Pnma BaCO3(001) on C2/c BiVO4(11-1) | r2SCAN+rVV10 with HSE06 band edges | VBM of BaCO3 relative to BiVO4: -0.459 eV | CBM of BaCO3 relative to BiVO4: 2.67 eV
Pna21 MgGeN2(100) on P42/mnm MgH2(101) | r2SCAN+rVV10 with HSE06 band edges | VBM of MgGeN2 relative to MgH2: 0.752 eV | CBM of MgGeN2 relative to MgH2: 0.0379 eV
FeBO3 (0001) (R-3c)/Al2O3 (0001) (R-3c) junction | r2SCAN+rVV10 with HSE06 band edges | VBM of FeBO3 relative to Al2O3: -1.33 eV | CBM of FeBO3 relative to Al2O3: -5.79 eV
Cmcm BaPdS2(110) on C2/m Ga2O3(100) | r2SCAN+rVV10 with HSE06 band edges | VBM of BaPdS2 relative to Ga2O3: 3.36 eV | CBM of BaPdS2 relative to Ga2O3: 0.393 eV
Fm-3m SrTe(100) on Pn-3m Ag2O(100), fit 2 | r2SCAN+rVV10 with HSE06 band edges | VBM of SrTe relative to Ag2O: 0.307 eV | CBM of SrTe relative to Ag2O: 1.47 eV
ScAlN2 (010) (Pmc21) [wurtzite (10-10)]/TaON (100) (P21/c) junction | r2SCAN+rVV10 with HSE06 band edges | VBM of ScAlN2 relative to TaON: 2.21 eV | CBM of ScAlN2 relative to TaON: 3.34 eV
BaB2Se6 (001) (Cmce)/Si3Ge (112) (P-4m2) [diamond structure (110)] junction | r2SCAN+rVV10 with HSE06 band edges | VBM of BaB2Se6 relative to Si3Ge: -0.561 eV | CBM of BaB2Se6 relative to Si3Ge: 1.20 eV
RuSe2 (100) (Pa-3)/BaZrO3 (100) (Pm-3m) junction | r2SCAN+rVV10 with HSE06 band edges | VBM of RuSe2 relative to BaZrO3: 0.273 eV | CBM of RuSe2 relative to BaZrO3: -3.18 eV
Sb2Se3 (100) (Pnma)/BaTiO3 (100) (P4mm) junction | r2SCAN+rVV10 with HSE06 band edges | VBM of Sb2Se3 relative to BaTiO3: 1.50 eV | CBM of Sb2Se3 relative to BaTiO3: -0.448 eV
RuTe2 (111) (Pa-3)/MoTe2 (0001) (P63/mmc) junction | r2SCAN+rVV10 with HSE06 band edges | VBM of RuTe2 relative to MoTe2: -0.474 eV | CBM of RuTe2 relative to MoTe2: -0.981 eV
P-4m2 Si3Ge(112) [diamond structure (110)] on P43212 SiO2(101), fit 2 | r2SCAN+rVV10 with HSE06 band edges | VBM of Si3Ge relative to SiO2: 3.96 eV | CBM of Si3Ge relative to SiO2: -2.81 eV
Fm-3m SrCl2(111) on F-43m ZnTe(110) | r2SCAN+rVV10 with HSE06 band edges | VBM of SrCl2 relative to ZnTe: -2.91 eV | CBM of SrCl2 relative to ZnTe: 1.70 eV